First-principles data

| Crystal | Space group | System | Method | Remark | Result |
|---|---|---|---|---|---|
| NbV4W | F-43m, cubic | lattice parameters set to MnWV4 values | DFT-r2SCAN | without LO-TO splitting | top optical phonon 443 cm-1 |
| H2HfTe | R3m, rhombohedral | - | HISS | - | computed band gap 1.11 eV |
| PSc4Se3 | Pm-3m, cubic | (111) plane strained biaxially by +2%, remaining dimensions unchanged | DFT-PBEsol | without LO-TO splitting | top optical phonon 272 cm-1 |
| AlAs4Ga4N | R3m, rhombohedral | - | DFT-PBEsol | without LO-TO splitting | top optical phonon 676 cm-1 |
| AlRh2Zn | Fm-3m, cubic | +1% axial strain in the [001] direction | DFT-r2SCAN | - | volume 13.3 Å³/atom |
| C49 zirconium disilicide | - | -2% biaxial strain parallel to (001) | DFT-HSE06 | without LO-TO splitting | top optical phonon 456 cm-1 |
| Hg2Te3Zn | Imm2, orthorhombic | - | DFT-r2SCAN | - | lattice constant a 4.528 Å; lattice constant b 13.59 Å; lattice constant c 6.433 Å; density 7.128 g/cm³; mean distance to the nearest neighbour 2.714 Å |
| BaZn | Pm-3m, cubic | - | DFT-r2SCAN | - | phonon-limited resistivity at 300 K 26.3 μΩ cm |